{"formula": "(101)-oriented alpha-cristobalite SiO2 with 4.9 surface NH2 sites per nm²", "case": "band of the Si-N stretch of NH2 bonded to Hf and Si (mixed with the motion of the slab's own bonds; one mode per cell) at the reacting site after the step N-H* + Hf(NEtMe)4 → N-Hf(NEtMe)3* + HNEtMe, 1.6 nm² per periodic cell", "xc": "rev-vdW-DF2", "remark": "one of several forms of this termination; the product may have lower forms", "average interatomic distance in the bonds that stretch [Å]": 1.768}
{"formula": "clean Si(111)-2×2 with adatoms", "case": "band of the antisymmetric Si-H stretch of SiH3 bonded to Si (4 modes per cell) at the reacting site after the step Si2H6(g) → SiH3* + SiH3* (at an adatom and the nearest rest atom (bare Si and bare Si)), 1.5 nm² per periodic cell", "xc": "PBEsol", "remark": "the product may have lower forms", "average interatomic distance in the bonds that stretch [Å]": 1.500}
{"formula": "hydroxylated α-Al2O3(0001) surface with 15.3 bridging OH groups per nm²", "case": "band of the O-H stretch of hydrogen-bonded OH bonded to two Al (one mode per cell) at the reacting site before the step O-H* + Hf(OMe)4 → O-Hf(OMe)3* + MeOH, 1.4 nm² per periodic cell", "xc": "rev-vdW-DF2", "average interatomic distance in the bonds that stretch [Å]": 0.986}
{"formula": "clean (0001) surface of ruthenium", "case": "band of the symmetric Ru-N stretch of NH bonded to N and two Ru (mixed with the skeletal bend at NH bonded to N and two Ru; skeletal bend at Ru bonded to N and 9 Ru; one mode per cell) at the reacting site after the step N2H4 → NHNH2* + H* (N2H4 dissociates at a bond to H), 1.0 nm² per periodic cell", "xc": "r2SCAN+rVV10", "remark": "the product may have lower forms", "average interatomic distance in the bonds that stretch [Å]": 2.115, "interatomic force constant along the bond axis, from the Cartesian Hessian [eV/Å²]": 6.2, "relative weight of the specified vibration in the band [%]": 43}